Formula & Symmetry & System & Method & Remark & Magnetic moment per atom [Bohr magnetons per atom] \\
\hline
scandium cobalt phosphide ScCo$_{3}$P$_{2}$ & No. 191 & +2.4% shear strain between [1-100] and [0001] & PBE & - & 0.03 \\
CsMnCl$_{3}$ (cesium manganese chloride) & No. 166 & - & r2SCAN & not the ground state & 1.00 \\